First-principles data

rutile SnO₂(001) surface (P4₂/mnm, no. 136) (6.4 Å thick) was studied in PBE+D3(BJ) (remark: doubtful: it includes the strain energy of another functional's geometry), where its surface energy γ equals 1.97 J m⁻².
AlGaO₃(11-20) surface (R3c, no. 161) (4.9 Å thick) was studied in PBE+D3, where its electron affinity equals 4.83 eV.
SnGaAg₆ (P-6m2, no. 187) was studied in PET-OMat-S (machine-learned potential), where its arithmetic mean of the Voigt and Reuss shear moduli equals 10.23 GPa, its Young's modulus E in the Hill approximation equals 29.34 GPa, its elastic tensor component C11 equals 88.40 GPa, its elastic tensor component C12 equals 72.39 GPa, its elastic tensor component C13 equals 62.03 GPa and its elastic tensor component C33 equals 94.77 GPa.
Within PBE, TiO₂-II(001) surface (Pbcn, no. 60) (12.2 Å thick) (remark: doubtful: it includes the strain energy of another functional's geometry) is found to have a surface energy γ of 1.04 J m⁻². In the lab, TiO2 (rutile, P42/mnm) shows a mean surface energy of 2.2 J/m² (surface enthalpy).
Within PBEsol, the (110) surface of SnP (I4mm) (8.1 Å film) is found to have an average nearest-neighbor distance of 2.624 Å, an extent of the slab's atomic coordinates along the surface normal of 5.489 Å and a closest atom–atom distance of 2.620 Å.
PbSbAsO₆(11-20) surface (P312, no. 149) (5.2 Å thick) was studied in vdW-DF, where its electron affinity equals 3.97 eV.
Within WC, GaNi₃(111) surface (Pm-3m, no. 221) (4.1 Å thick) is found to have a computed energy band gap of 0.00 eV. Experiment gives bulk GaNi3 (Cu3Au type, Pm-3m) a band gap of 0 eV (a metal, no gap).
Within HSE03, a neutral As vacancy (site 3 of 3) in a sheet of Si2AsP (36-atom cell) (remark: doubtful) is found to have a computed widest gap in the density of states around EF of 0.500 eV, a computed gap between the highest occupied and lowest unoccupied levels of 0.500 eV and a total spin magnetic moment of the cell of 1 μB.
ordered Ta₀.₅Nb₀.₅P(110) surface (Pmm2, no. 25) (5.9 Å thick) was studied in PBEsol, where its average nearest-neighbor distance equals 2.453 Å, its extent of the slab's atomic coordinates along the surface normal equals 4.873 Å and its closest atom–atom distance equals 2.353 Å.
AlHfZrNbO8 (I-4) was studied in PBE, where its CBM effective mass equals 1.36 m_0.
Within r2SCAN, Os₂ThSi₂(100) surface (I4/mmm, no. 139) (8.4 Å thick) is found to have a density of states within about 0.2 eV of the Fermi energy of 0.631 states/eV per atom.
A neutral Al vacancy in Mg2GaAl3O8 (R-3m) (28-atom cell, from the pure elements) was studied in r2SCAN, where its E_f equals 12.58 eV.